Calculated properties

Formula	Symmetry	Functional	Remark	Result	measured
BeTe	P42/mnm	HSE	-	theoretical band gap 2.68 eV	BeTe (zinc blende, F-43m): band gap = 2.8 eV (300 K, indirect, optical reflection)
Ti₂Ru₂CN	Imm2, orthorhombic	r²SCAN+SOC	doubtful: it includes the strain energy of another functional's geometry	formation energy -0.56 eV/atom	-
W₄Ag	I4/m, tetragonal	r²SCAN	-	lattice constant a 7.114 Å; lattice constant c 3.195 Å; density 17.32 g/cm³; mean distance to the nearest neighbour 2.728 Å	-
Rb₂VCl₃F	Immm, orthorhombic	mBEEF	not the ground state; doubtful: it includes the strain energy of another functional's geometry	formation energy -2.30 eV/atom	-